PBE+D3(BJ) gives neutral antisite Cu on the Sb sublattice (Cu_Sb) (4-fold site) in SrCu2Sb2 (space group No. 129) (cell size N_atoms = 30) a density of states within about 0.4 eV of the Fermi level of 0.278 states/eV per atom.

revPBE+D3(BJ) predicts that CaHgP (space group P-62m) has a density of states within about 0.4 eV of the Fermi level of 0.388 states/eV per atom.